With r2SCAN meta-GGA, we obtain for Li2O (P42/mnm) a mean on site force constant (Li) of 96 N/m and a mean on site force constant (O) of 158 N/m.

Calculations on electrons in Ag$_{2}$ZnSiS$_{4}$ (Pmn2$_{1}$) with HSE06 + SOC yield a Seebeck coefficient at 600 K (doping 1e+18 per cm³) of -399 μV/K, a Seebeck coefficient at 600 K (doping 1e+19 per cm³) of -209 μV/K and a Seebeck coefficient at 600 K (doping 1e+20 per cm³) of -69 μV/K.

With r2SCAN meta-GGA, we obtain for zinc pyroarsenate (C2/c) (at 300 K) a median free path (heat carriers) of 22 nm, a median speed (heat carriers) of 2.5 km/s and a median lifetime (heat carriers) of 6.4 ps.

With r2SCAN+rVV10, we obtain for BaYAgSe$_{3}$ (Cmcm) a rms displacement at 298 K (Y, a) of 0.092 Å, a rms displacement at 298 K (Y, b) of 0.102 Å, a rms displacement at 298 K (Y, c) of 0.089 Å, a rms displacement at 298 K (Se, a) of 0.097 Å, a rms displacement at 298 K (Se, b) of 0.101 Å and a rms displacement at 298 K (Se, c) of 0.099 Å.

Calculations on calcium bismuthide (P$\bar{3}$m1) (at 300 K) with r2SCAN+rVV10 yield a median free path (heat carriers) of 31 nm, a median speed (heat carriers) of 2.1 km/s and a median lifetime (heat carriers) of 14 ps.

Calculations on electrons in ZnAu$_{2}$(CN)$_{8}$·8H$_{2}$O (P$\bar{1}$) with HSE06 + SOC yield a Seebeck coefficient at 600 K (doping 1e+18 per cm³) of -711 μV/K, a Seebeck coefficient at 600 K (doping 1e+19 per cm³) of -512 μV/K, a Seebeck coefficient at 600 K (doping 1e+20 per cm³) of -313 μV/K and a Seebeck coefficient at 600 K (doping 1e+21 per cm³) of -106 μV/K.

Calculations on CsAu(NH$_{3}$) (C2/c) with HSE06 + SOC yield a undoped carriers of each sign (600 K) of 3.1e+15 per cm³ and a undoped carriers of each sign (900 K) of 1.8e+17 per cm³.

Calculations on mercury pyroantimonate (Fd$\bar{3}$m) with r2SCAN meta-GGA yield a theoretical least direct gap of 0.79 eV and a theoretical band gap with spin-orbit coupling of 0.38 eV.

With r2SCAN + SOC, we obtain for holes in sodium hexafluorophosphate (Fm$\bar{3}$m) (remark: The holes are so heavy that they may hop rather than move in bands, which the calculation assumes) a Seebeck coefficient at 600 K (doping 1e+18 per cm³) of 902 μV/K, a Seebeck coefficient at 600 K (doping 1e+19 per cm³) of 704 μV/K, a Seebeck coefficient at 600 K (doping 1e+20 per cm³) of 505 μV/K and a Seebeck coefficient at 600 K (doping 1e+21 per cm³) of 306 μV/K.

Calculations on electrons in Sr2CdWO6 (P21/c) with HSE06 + SOC yield a Seebeck coefficient at 600 K (doping 1e+18 per cm³) of -753 μV/K, a Seebeck coefficient at 600 K (doping 1e+19 per cm³) of -554 μV/K, a Seebeck coefficient at 600 K (doping 1e+20 per cm³) of -358 μV/K and a Seebeck coefficient at 600 K (doping 1e+21 per cm³) of -174 μV/K.

With r2SCAN meta-GGA, we obtain for BaLa$_{2}$IrO$_{6}$(O$_{2}$) (P2/m) (at 600 K) a lattice thermal conductivity of 1.7 W/(m K), an isotopically pure lattice thermal conductivity of 1.7 W/(m K), a lattice thermal conductivity in 100 nm grains of 1.5 W/(m K), a lattice thermal diffusivity of 0.60 mm²/s, an isochoric heat capacity of 2.85 MJ/(m³ K) and a heat capacity weighted anharmonic linewidth percent of frequency of 6.4.

With r2SCAN+rVV10, we obtain for Pb2Cu(OH)4Cl2 (P4mm) a rms displacement at 298 K (Pb, c) of 0.122 Å, a rms displacement at 298 K (Pb, perpendicular to c) of 0.108 Å, a rms displacement at 298 K (Cu, c) of 0.119 Å, a rms displacement at 298 K (Cu, perpendicular to c) of 0.099 Å, a rms displacement at 298 K (O, c) of 0.133 Å and a rms displacement at 298 K (O, perpendicular to c) of 0.108 Å.

With HSE06 + SOC, we obtain for electrons in BeZnSn$_{2}$As$_{4}$ (I$\bar{4}$2m) a Seebeck coefficient at 600 K (doping 1e+18 per cm³) of -410 μV/K, a Seebeck coefficient at 600 K (doping 1e+19 per cm³) of -223 μV/K and a Seebeck coefficient at 600 K (doping 1e+20 per cm³) of -94 μV/K.

Calculations on MgInBr$_{3}$ (Pnma) with r2SCAN and r2SCAN+rVV10 yield a static dielectric constant of 19.

With r2SCAN meta-GGA, we obtain for ordered ZnTe$_{0.5}$S$_{0.5}$ (Cm) (at 300 K) a lattice thermal conductivity (a) of 10 W/(m K), a lattice thermal conductivity (b) of 12 W/(m K) and a lattice thermal conductivity (c) of 10 W/(m K).

With r2SCAN+U, we obtain for FeAlF6 (R-3) (at 600 K) a median free path (heat carriers) of 6.6 nm, a median speed (heat carriers) of 3.1 km/s and a median lifetime (heat carriers) of 2.0 ps.

With r2SCAN meta-GGA, we obtain for ordered Mg$_{0.5}$Zn$_{0.5}$SiP$_{2}$ (I$\bar{4}$) a mean longitudinal polar phonon of 52 meV.

Calculations on electrons in lithium hafnate (C2/c) with r2SCAN + SOC yield a Seebeck coefficient at 600 K (doping 1e+18 per cm³) of -597 μV/K, a Seebeck coefficient at 600 K (doping 1e+19 per cm³) of -400 μV/K, a Seebeck coefficient at 600 K (doping 1e+20 per cm³) of -220 μV/K and a Seebeck coefficient at 600 K (doping 1e+21 per cm³) of -99 μV/K.

With r2SCAN and r2SCAN+rVV10, we obtain for Mg4CdTe5 (P3m1) a refractive indices for light polarised (across c) of 2.316 and a refractive indices for light polarised (along c) of 2.319.

Calculations on FeCl3 (P312) (at 300 K) with r2SCAN+U+rVV10 yield a median speed (heat carriers along the best direction) of 1.9 km/s and a median lifetime (heat carriers along the best direction) of 8.1 ps.

Calculations on holes in lanthanum calcium borate (C2) with r2SCAN + SOC (remark: The holes are so heavy that they may hop rather than move in bands, which the calculation assumes) yield a Seebeck coefficient at 300 K (doping 1e+18 per cm³) of 804 μV/K, a Seebeck coefficient at 300 K (doping 1e+19 per cm³) of 605 μV/K, a Seebeck coefficient at 300 K (doping 1e+20 per cm³) of 408 μV/K and a Seebeck coefficient at 300 K (doping 1e+21 per cm³) of 218 μV/K.

With r2SCAN meta-GGA, we obtain for chalcopyrite BeSnAs$_{2}$ (I$\bar{4}$2d) (at 600 K) a lattice thermal conductivity of 11 W/(m K), an isotopically pure lattice thermal conductivity of 12 W/(m K), a lattice thermal conductivity in 100 nm grains of 5.3 W/(m K), a lattice thermal diffusivity of 6.4 mm²/s, an isochoric heat capacity of 1.80 MJ/(m³ K) and a heat capacity weighted anharmonic linewidth percent of frequency of 0.83.

With r2SCAN meta-GGA, we obtain for ordered Ge$_{0.75}$Si$_{0.25}$O$_{2}$ (P3$_{2}$21) a rms displacement along one axis at 298 K (Ge) of 0.082 Å, a rms displacement along one axis at 298 K (Si) of 0.081 Å and a rms displacement along one axis at 298 K (O) of 0.109 Å.

With r2SCAN + SOC, we obtain for K$_{2}$AgSb (Cmcm) (remark: The undoped crystal's own electrons and holes change the coefficient by 10 μV/K or more up to 10¹⁸ per cm³ at 900 K, and the second set's often at heavier doping and lower temperature too. Those values hang on the gap, and on giving electrons and holes the same relaxation time. r2SCAN usually makes a gap too narrow. HSE06 gives these bands a gap of 1.67 eV) a undoped Seebeck coefficient with scattering by density of states (900 K) of -787 μV/K.